Simulation summary

crystal & method & remark & result \\
\hline
the reaction CO* → C* + O* on Ru(0001) & rev-vdW-DF2 & this method missed its lab check & reaction barrier measured from the adsorbed reactant 2.03 eV; apparent activation energy relative to the gas-phase reactant 0.00 eV \\
surface reaction CH3NHCH2_ads → CH3NHCH_ads + H_ads on single-crystal Mo(110) & RPBE//rev-vdW-DF2 & - & reaction barrier measured from the adsorbed reactant 0.58 eV \\